Calculated properties

1. wurtzite AlN, Hf_Al–Li_Al center, charge +1, spin 1, about Cs symmetry, nucleus: Al with 4 N at 1.87 to 1.89 Å, 1.89 Å from the atom with the most spin, mean of 2 alike, the higher in isotropic coupling's size of 2 such: DD-PBE0 on HSE06 geometries quadrupole coupling eQVzz/h of ²⁷Al 3.93 MHz, net spin on the atom (in its Voronoi cell) -0.002 electrons
2. α-Al2O3, Ge_Al–Ge_Al center, charge -1, spin 1/2, about C1 symmetry, nucleus: Al with 6 O at 1.82 to 1.99 Å, 2.85 Å from the atom with the most spin: HSE06 (remark: this charge is never the stable one) quadrupole coupling eQVzz/h of ²⁷Al 3.24 MHz, field-gradient asymmetry η 0.58, net spin on the atom (in its Voronoi cell) -0.002 electrons, net s spin on the atom (in its PAW sphere) -0.001 electrons, net p spin on the atom (in its PAW sphere) -0.001 electrons